Computed values

At the AM05 level, Be1 Hg1 S2 Se2 Zn2 in P2, #3 (+4.5% shear strain between [001] and [010]) shows a strain energy of 5.362 meV atom⁻¹ and a shear component of the stress tensor of 1.822 GPa. At the DFT (PBEsol) level, Al3InS6 in Cm (+1% biaxial strain in the (001) plane) shows a strain energy of 1.087 meV atom⁻¹ and an average in-plane stress (tensile positive) of 0.685 GPa. At the DFT (r2SCAN) level, Cd3 Mg3 Se5 Te1 in P3m1, #156 (-2.4% uniaxial strain along [0001], other dimensions held) shows a strain energy of 3.932 meV atom⁻¹ and a uniaxial normal stress (compression negative) of -1.844 GPa. At the DFT (PBEsol) level, Mg2 Si1 in Fm-3m, #225 (+1.2% uniaxial strain along [001]) shows a strain energy of 1.029 meV atom⁻¹ and a uniaxial normal stress (compression negative) of 1.312 GPa. At the PET-MAD-S 1.6 (machine-learned potential) level, Sr2Ag2AsPO8 in Amm2 (-1% uniaxial strain along [010]) shows a strain energy of 0.448 meV atom⁻¹ and a uniaxial normal stress (compression negative) of -0.947 GPa. At the Stillinger-Weber (force field) level, Hg2ZnSeTe2 in Imm2 (-2.4% uniaxial strain along [100]) shows a strain energy of 1.536 meV atom⁻¹ and a uniaxial normal stress (compression negative) of -0.660 GPa. According to DFT (r2SCAN), kesterite Ag2ZnSnTe4 (+2.25% biaxial strain in the (001) plane, other dimensions held) has a strain energy of 8.931 meV atom⁻¹ and an average in-plane stress (tensile positive) of 1.871 GPa. At the MEAM (force field) level, L12 PtNi3 (-2% biaxial strain in the (110) plane) shows a strain energy of 11.19 meV atom⁻¹ and an average in-plane stress (tensile positive) of -7.589 GPa. At the MACE-MPA-0 (machine-learned potential) level, Rb2TlInO4 in P2/m (-2% biaxial strain in the (010) plane) shows a strain energy of 5.220 meV atom⁻¹ and an average in-plane stress (tensile positive) of -2.552 GPa. According to DFT (PBEsol), Pb1 Sn1 Te2 in R3m, #160 (+2.4% uniaxial strain along [1-100], other dimensions held) has a strain energy of 3.279 meV atom⁻¹ and a uniaxial normal stress (compression negative) of 1.306 GPa. At the mBEEF level, O1 Po1 Sr2 in P4/nmm, #129 (+4.5% shear strain between [001] and [110]) shows a strain energy of 2.656 meV atom⁻¹ and a shear component of the stress tensor of 0.662 GPa. According to PET-MAD-S 1.6 (machine-learned potential), As1 B2 Sb1 in R3m, #160 (-1.5% uniaxial strain along [1-100]) has a strain energy of 2.908 meV atom⁻¹ and a uniaxial normal stress (compression negative) of -3.748 GPa. According to DFT (r2SCAN), LaLuCo2Si2 in Imma (-2.4% uniaxial strain along [100]) has a strain energy of 7.128 meV atom⁻¹. According to DFT (r2SCAN), Br6 K1 Na1 Te1 in P312, #149 (-0.5% uniaxial strain along [11-20]) has a strain energy of 0.028 meV atom⁻¹ and a uniaxial normal stress (compression negative) of -0.049 GPa. At the DFT (r2SCAN) level, Ga1 Li1 S1 Se1 in I212121, #24 (-1.5% biaxial strain in the (001) plane) shows a strain energy of 1.385 meV atom⁻¹ and an average in-plane stress (tensile positive) of -0.702 GPa. According to DFT (r2SCAN), B1 InN (-1.5% uniaxial strain along [110]) has a strain energy of 2.639 meV atom⁻¹ and a uniaxial normal stress (compression negative) of -4.526 GPa. At the PET-OMAD-S+D3(BJ) (machine-learned potential) level, Ga2 Se1 Te1 in P-6m2, #187 (+1.2% uniaxial strain along [11-20]) shows a strain energy of 0.817 meV atom⁻¹ and a uniaxial normal stress (compression negative) of 0.854 GPa. At the MACE-MPA-0 (machine-learned potential) level, Si2 Ti2 V1 in P4/mbm, #127 (+1% uniaxial strain along [110], other dimensions held) shows a strain energy of 1.315 meV atom⁻¹ and a uniaxial normal stress (compression negative) of 2.852 GPa. At the MACE-MPA-0 (machine-learned potential) level, Al3 Co1 Ni1 Ru1 in P4mm, #99 (+2% biaxial strain in the (110) plane, other dimensions held) shows a strain energy of 12.27 meV atom⁻¹ and an average in-plane stress (tensile positive) of 7.423 GPa. At the SevenNet-l3i5+D3(BJ) (machine-learned potential) level, F6 Sr1 Zn2 in C2/m, #12 (-1.2% biaxial strain in the (001) plane) shows a strain energy of 1.236 meV atom⁻¹ and an average in-plane stress (tensile positive) of -1.097 GPa. According to PET-OMat-S (machine-learned potential), Cd2 S4 Si1 in I-42m, #121 (+3% uniaxial strain along [100]) has a strain energy of 2.009 meV atom⁻¹ and a uniaxial normal stress (compression negative) of 0.874 GPa. At the DFT (r2SCAN) level, γ-Si3N4 in Fd-3m, #227 (+1.5% uniaxial strain along [111]) shows a strain energy of 4.353 meV atom⁻¹ and a uniaxial normal stress (compression negative) of 11.49 GPa. According to PET-OMAD-S (machine-learned potential), Ga2 S2 Te1 in I41md, #109 (+3% uniaxial strain along [100]) has a strain energy of 4.099 meV atom⁻¹ and a uniaxial normal stress (compression negative) of 1.328 GPa. At the GAM level, monoclinic In2Ge2O7 (+1.5% biaxial strain in the (001) plane, other dimensions held) shows a strain energy of 4.478 meV atom⁻¹ and an average in-plane stress (tensile positive) of 3.931 GPa.